AuCuAg2 (#123) by r2SCAN+SOC (remark: doubtful: it includes the strain energy of another functional's geometry) → mixing enthalpy with respect to Pm-3m AuCu3 and Pm-3m AuAg3 65.44 meV/atom